Computed values

formula	symmetry	functional	density of electronic states at εF [per eV per atom]
hexagonal ScAgAl	P6₃/mmc, hexagonal	r2SCAN meta-GGA	0.61
orthorhombic Cu₃Ag	Cmcm, orthorhombic	r2SCAN meta-GGA	0.30
monoclinic BaIn(AsO₄)₂	C2/m, monoclinic	r2SCAN meta-GGA	0.36
tetragonal Mg₂RhAu	P4/mmm, tetragonal	r2SCAN meta-GGA	0.26
orthorhombic BaSr₅Au₆	Cmmm, orthorhombic	r2SCAN meta-GGA	0.66
tetragonal Hf₂ZrRu₅B₂	P4/mbm, tetragonal	r2SCAN meta-GGA	0.58
Ce3Al	Pm-3m	r2SCAN meta-GGA	1.62
monoclinic Zr₂BeP	P2₁/m, monoclinic	r2SCAN meta-GGA	0.47
La2YSn7	Cmmm	r2SCAN meta-GGA	0.39
ZrCu	Pnma	r2SCAN meta-GGA	0.60
monoclinic CuRhSe₄	C2/m, monoclinic	r2SCAN meta-GGA	0.26
monoclinic La₂RhGa₂	C2/m, monoclinic	r2SCAN meta-GGA	0.79
cubic MnNiZnGa	F-43m, cubic	r2SCAN meta-GGA	0.39
fluorite-type PtAl2	Fm-3m	r2SCAN meta-GGA	0.38
tetragonal MnPt₅Cu₂	I4/mmm, tetragonal	r2SCAN meta-GGA	0.59
tetragonal Ca₂Au₃ZnGe₄	P-4m2, tetragonal	r2SCAN meta-GGA	0.31
tetragonal LaIr₂As₂	P4/nmm, tetragonal	r2SCAN meta-GGA	0.46
hexagonal MnCo₆As₄	P-6m2, hexagonal	r2SCAN meta-GGA	0.42
Sc2MoInC	P4/mmm	r2SCAN meta-GGA	0.47
monoclinic Am₂O₂(SO₄)	C2/c, monoclinic	r2SCAN meta-GGA	0.12
tetragonal CeTl₂Sn	P4/mmm, tetragonal	r2SCAN meta-GGA	0.70
orthorhombic AgTe₂Se₃	Immm, orthorhombic	r2SCAN+rVV10	0.41
PtAgIn4	P4/mmm	r2SCAN meta-GGA	0.33
tetragonal Ta₃RhIr₂	P4/mmm, tetragonal	r2SCAN meta-GGA	0.70
tetragonal ZrTiPdAu	P4mm, tetragonal	r2SCAN meta-GGA	0.51
tetragonal Sr₂CaLa	P4mm, tetragonal	r2SCAN meta-GGA	0.77
rhombohedral YbCo₃	R-3m, rhombohedral	r2SCAN meta-GGA	1.02
orthorhombic La₃PdGa₁₀	Pmmm, orthorhombic	r2SCAN meta-GGA	0.32
tetragonal SrCu₁₁	I4₁/amd, tetragonal	r2SCAN meta-GGA	0.31
orthorhombic Cs₅Cd₂Tl₁₁	Amm2, orthorhombic	r2SCAN meta-GGA	0.25
orthorhombic VAl	Pmma, orthorhombic	r2SCAN meta-GGA	0.61
tetragonal Y₄HfP₅	I4/mmm, tetragonal	r2SCAN meta-GGA	0.18